crystal	system	method	remark	result
gaseous MnH(CO)3⁻	doublet, anion of: tricarbonylhydridomanganese	ωB97X-D3(BJ)	-	R_Mn–H 1.663 Å; center-to-ligand d$_{min}$(Mn–C) 1.818 Å; center-to-ligand d$_{max}$(Mn–C) 1.829 Å; smallest C–Mn–C bond angle 89 degrees; θ$_{max}$(C–Mn–C) 177 degrees; minimum C-Mn-H angle 91 degrees
gaseous MnH(CO)4	name: tetracarbonylhydridomanganese	ωB97X-D3(BJ)	-	R_Mn–H 1.577 Å; center-to-ligand d$_{min}$(Mn–C) 1.797 Å; center-to-ligand d$_{max}$(Mn–C) 1.854 Å; smallest C–Mn–C bond angle 90 degrees; θ$_{max}$(C–Mn–C) 161 degrees; minimum C-Mn-H angle 80 degrees
gaseous MnH(CO)2	name: dicarbonylhydridomanganese	ωB97X-D3(BJ)	a ground state's spin is unsure	R_Mn–H 1.668 Å; Mn–C interatomic distance (central atom to ligand) 2.040 Å; C–Mn–C interatomic angle 96 degrees; angle C-Mn-H 132 degrees
gaseous MnH⁺	sextet, cation of: manganese monohydride	ωB97X-D3(BJ)	-	R_Mn–H 1.611 Å